## rhombohedral Pd$_3$Se$_2$ [R32, No. 155], external pressure of 10 GPa
PBEsol+SOC results
DOS within ~0.2 eV of E$_F$: 0.335 states/eV per atom

## tetragonal VGe$_2$ [I4/mmm, No. 139]
LDA results
DOS within ~0.2 eV of E$_F$: 0.417 states/eV per atom
Fermi velocity averaged over the Fermi surface: 4.891 10⁵ m/s